Compound	Symmetry	Case	Method	Remark	Result
B2 RuTi	-	Fe atom occupying a Ti lattice site (Fe_Ti), 1/16 substitution	r2SCAN+rVV10	-	density of states within about 0.4 eV of the Fermi level 0.264 states/eV per atom; spin polarisation near the Fermi level 3.70 %; net spin moment of the cell 4.533 μB; largest spin moment on one atom 3.512 μB
Mg4GaSn3	P4/mmm	neutral Sn vacancy (site 1 of 2), 32-atom cell, from the pure elements	HSE06	doubtful: it includes the strain energy of another functional's geometry	formation energy 0.3 eV
Sb2Se2Te	R3m	Ge substituting for Sb (next to 6 Se), 1 in 14	HSE06+D3(BJ)	doubtful: it includes the strain energy of another functional's geometry	substitution energy 0.4 eV
VW4CrN6	P3m1	In substituting for Cr, 1 in 4	HSE06	-	net spin moment of the cell 11.06 μB; largest spin moment on one atom 3.027 μB
ScInF4	C2/c	Hg substituting for In, 1 in 6	r2SCAN	-	net spin moment of the cell 1 μB; largest spin moment on one atom 0.220 μB
ordered Ta0.6Nb0.4N	P-6m2	-	r2SCAN	-	formation energy -1.3 eV/atom
ordered Ta0.375Nb0.625(110)	P4/mmm	4.6 Å slab	r2SCAN+D3(BJ)-ATM	-	work function 4.5 eV
Ir-Co compound Ir3Co	Imm2	(100) surface plane, 4.0 Å slab	HSE12s	-	computed band gap 0.0 eV
CuN2P	I-42d	Sn atom occupying a Cu lattice site (Sn_Cu), 1/8 substitution	r2SCAN	-	lattice constant a 4.585 Å; lattice constant c 7.631 Å; mean distance from the doped site to its 4 nearest neighbours 2.337 Å; change in volume per atom 5.108 %
Hf6CN2	P-31m	-	PET-OMAD-S (machine-learned potential)	-	volume 15 Å³/atom
GeHf3O8	P2/m	neutral Hf vacancy (V_Hf) (site 2 of 2), supercell size: 24 atoms, reference: pure elements	HSE06	doubtful: it includes the strain energy of another functional's geometry	formation energy 18.1 eV
Mg-Co-Zn compound MgCoZn12	C2/m	neutral Zn vacancy (V_Zn) (site 2 of 4), 28 atoms/cell	r2SCAN	-	mean outward shift of the defect site's first shell of neighbours -0.092 Å; largest shift of a host atom 0.410 Å